Computed values

Crystal & Space group & Functional & Remark & Result & experiment \\
\hline
La6Sb3P2Se & C2/m & r2SCAN+rVV10 & - & bulk elastic modulus 67 GPa & - \\
Pb2Cu10O4(SeO3)4Cl7 & Cm & r2SCAN+U+rVV10 & - & net magnetization 0.08 μB per atom & - \\
VAl13 & C2/m & r²SCAN & - & reflectance at 450 nm 76 %; reflectance at 550 nm 77 %; reflectance at 633 nm 77 %; reflectance at 650 nm 76 % & - \\
FePt3Al & C2/c & r²SCAN & - & magnetization 0.62 T; spin polarisation P(EF) -28 % & - \\
Ga2GeSb & I-42d & r2SCAN+rVV10 & - & average Ga Bader charge 0.30 e; average Ge Bader charge -0.31 e; average Sb Bader charge -0.30 e & - \\
trigonal silver fulminate (AgCNO) & R-3 & r²SCAN & - & energy spacing of the two uppermost valence bands 0.00 eV & - \\
TmNi2Ge2 & I4/mmm & r²SCAN & - & Tm 5d PDOS per atom integrated over occupied states 2.2; thulium 5d band centre (filled states only, Fermi level at zero) -2.99 eV; Ni 3d PDOS per atom integrated over occupied states 8.9; nickel 3d band centre (filled states only, Fermi level at zero) -2.14 eV; Ge 4s PDOS per atom integrated over occupied states 1.4; germanium 4s band centre (filled states only, Fermi level at zero) -9.53 eV & - \\
VW5Cr4 & P4/mmm & r²SCAN & - & V-3d N(EF) per eV per V atom 0.95; W-5d N(EF) per eV per W atom 0.25; Cr-3d N(EF) per eV per Cr atom 0.61 & - \\
CsPu2Br6 & C2/m & r2SCAN+rVV10 & - & electron effective mass along [010] 11 m_0; me*[100] 28 m_0 & - \\
9R-caesium nickel fluoride & - & r2SCAN+U & - & critical temperature for antiferromagnetic order 52 K; MFA critical temperature Tc 106 K; θCW -55 K; energy width of the spin-wave spectrum 30 meV; maximum magnon velocity 3.8 km s⁻¹; lowest magnon propagation speed 2.6 km s⁻¹ & CsNiF3 (P63/mmc): Curie-Weiss temperature = 17 K (fit 46-300 K with Van Vleck term, isotropic, Curie-Faraday susceptibility); CsNiF3 (hexagonal, P63/mmc): Néel temperature = 2.61 K \\
RbLa(CO3)2 & C2/c & HSE06 & - & computed direct gap Eg^dir 6.14 eV; computed band gap in the presence of spin-orbit coupling 6.14 eV & - \\
Rb2HfO3 & Cmcm & r²SCAN & - & Rb 4p PDOS per atom integrated over occupied states 6.0; occupied Rb 4p band centre relative to the VBM -9.65 eV; Hf 5d PDOS per atom integrated over occupied states 1.9; occupied Hf 5d band centre relative to the VBM -2.10 eV; O 2p PDOS per atom integrated over occupied states 5.1; occupied O 2p band centre relative to the VBM -1.27 eV & - \\
BaLuFe4O7 & P21 & r2SCAN+U shifted to the HSE06 gap & - & computed absorption onset energy minus bandgap 0.03 eV; direct-transition absorption onset at α = 10 × 10⁴ cm⁻¹ 2.60 eV; direct absorption coefficient at 589 nm 0.00 per μm; limiting efficiency of a 0.5-micrometre-thick solar cell based on the direct absorption spectrum 14.6 % & - \\
CdPdPt2O6 & Cmmm & r²SCAN & - & energy spacing of the two uppermost valence bands 1.11 eV & - \\
La3Rh2Zn9 & Immm & r²SCAN & - & reflectance at 450 nm 55 %; reflectance at 550 nm 59 %; reflectance at 633 nm 63 %; reflectance at 650 nm 64 % & - \\
TaPt6Al & P4/mmm & r²SCAN & - & second-order elastic constant C11 370 GPa; second-order elastic constant C12 210 GPa; second-order elastic constant C13 206 GPa; second-order elastic constant C33 364 GPa; second-order elastic constant C44 126 GPa; second-order elastic constant C66 131 GPa & - \\
La3Te5 & P63/mcm & r2SCAN+rVV10 & - & Vzz at the La nucleus 2.77 ×10²¹ V/m²; lanthanum electric field gradient (EFG) asymmetry parameter 0.47; magnitude of CQ(La) 13.8 MHz; frequency of the uppermost La NQR line 2.89 MHz & - \\
Rb3K2InI6 & C2/m & HSE06 & - & computed direct gap Eg^dir 3.72 eV; computed band gap in the presence of spin-orbit coupling 3.62 eV; computed lowest direct energy gap with spin–orbit effects 3.62 eV & - \\
Y2BiAs & P63/mmc & r2SCAN+rVV10 & - & density of states at the Fermi level 0.17 per eV per atom & - \\
Sc12ZnAl3 & P4/mmm & r²SCAN & - & average Sc Bader charge 0.93 e; average Zn Bader charge -2.33 e; average Al Bader charge -2.38 e & - \\
K2CoCl4F2 & C2/m & r2SCAN+U shifted to the HSE06 gap & - & computed absorption onset energy minus bandgap 0.19 eV; direct-transition absorption onset at α = 10 × 10⁴ cm⁻¹ 2.41 eV; direct absorption coefficient at 589 nm 1.7 per μm; limiting efficiency of a 0.5-micrometre-thick solar cell based on the direct absorption spectrum 21.1 % & - \\
ScRhAl & P-62m & r²SCAN & - & λ_dip (reflectance) 550 nm; dip reflectance 48 % & - \\
V2Fe3Ge2 & R3m & r2SCAN shifted to the HSE06 gap & - & computed absorption onset energy minus bandgap 0.33 eV; direct-transition absorption onset at α = 10 × 10⁴ cm⁻¹ 1.77 eV; direct absorption coefficient at 589 nm 59 per μm; limiting efficiency of a 0.5-micrometre-thick solar cell based on the direct absorption spectrum 23.0 % & - \\
CaMg7Si8O24 & P1 & r²SCAN & - & ΔHf -3.09 eV per atom & - \\
Ni5IrZn4 & P4/mmm & r²SCAN & - & average Bader volume of Ni 11.5 Å³; average Bader volume of Ir 15.5 Å³; average Bader volume of Zn 11.2 Å³ & - \\
K4SrU3O12 & Im-3m & r²SCAN & - & shear modulus 48.6 GPa; elastic modulus 126 GPa; Poisson coefficient 0.30; density ρ 5.80 g/cm³; bulk modulus 104 GPa; universal anisotropy index A^U 1.4 & - \\
Sm3NpN4 & P2/c & HSE06 & 4f levels left out & computed bandgap energy 0.00 eV & - \\
MnTi2(PO4)3 & R-3c & r2SCAN+U & - & net magnetization 0.22 μB per atom & - \\
MgZn2Ga & P4/mmm & r²SCAN & - & reflectance at 450 nm 87 %; reflectance at 550 nm 86 %; reflectance at 633 nm 82 %; reflectance at 650 nm 81 % & - \\
C10H14B2Cl4N2O4Pt & P-1 & r2SCAN+rVV10 & - & B 2p PDOS per atom integrated over occupied states 1.3; occupied B 2p band centre relative to the VBM -5.39 eV; C 2p PDOS per atom integrated over occupied states 2.8; occupied C 2p band centre relative to the VBM -5.46 eV; O 2p PDOS per atom integrated over occupied states 4.9; occupied O 2p band centre relative to the VBM -4.67 eV & - \\
NbNi2Pt6 & C2/m & r²SCAN & - & computed band gap in the presence of spin-orbit coupling 0.00 eV & - \\
ScMo6S8 & R-3 & r²SCAN & - & ΔHf -0.99 eV per atom & - \\